We ran B3LYP-D4/C-PCM with no outer waters on aqueous [Ru(HO2)2(H2O)4]²⁺ (octahedral, triplet, ligand bound by 2 O, protonated at O ×2; ligand, in any protonation state: peroxide) (remark: a ligand is largely a radical, so the oxidation state is only formal) and found that its shortest bond length from Ru to the ligand's O is 1.892 Å, its longest bond length from Ru to the ligand's O is 1.897 Å, its shortest bond length from Ru to water is 2.065 Å and its longest bond length from Ru to water is 2.102 Å.